First-principles data

hybrid DFT (HSE06) run on Li3MnO6Ru (space group C2) finished: sizes of the largest moments within atomic spheres (Mn) = 2.65 μB, sizes of the largest moments within atomic spheres (Ru) = 1.65 μB, sizes of the largest moments within atomic spheres (O) = 0.14 μB
r²SCAN+rVV10 shifted to the HSE06 gap run on CdGa4Sb4Se (space group R3m) finished: computed onset above band gap = 0.16 eV, onset of direct absorption at 10 per μm = 2.02 eV, direct absorption at 589 nm = 15 per μm, efficiency of an ideal solar cell 0.5 μm thick by direct absorption = 23.1 %